First-principles data

With r2SCAN+SOC, we obtain for ZrTi2MoZn2 (Cmmm) a computed Eg of 0.00 eV.
With HSE06, we obtain for Ca2ScO3F (P4/nmm, tetragonal) (same cell size and shape as Sr2ScO3F) a computed Eg of 4.44 eV.
Calculations on Sr2MgPb3 (Cm) with HSE06 yield a computed Eg of 0.00 eV.
With r2SCAN0, we obtain for CSe2 (carbon diselenide) (P4_2/mnm, tetragonal) (2 GPa) a computed Eg of 3.31 eV.
Calculations on BaPtPb (P2_13, cubic) (same cell size and shape as BaPtGe) with WC yield a computed Eg of 0.00 eV.
With rev-vdW-DF2, we obtain for GeSb4S7 (P-3m1, trigonal) ((0001)-plane biaxial strain: +1.5%, cell clamped out of plane) a computed Eg of 0.35 eV.
Calculations on CaMgSb (I4/mmm, tetragonal) (-2% [001] uniaxial strain) with optB88-vdW yield a computed Eg of 0.00 eV.
With DD-r2SCANH, we obtain for C7H5Br2NO2 (P-1, triclinic) (-1% [001] uniaxial strain) a computed Eg of 5.02 eV.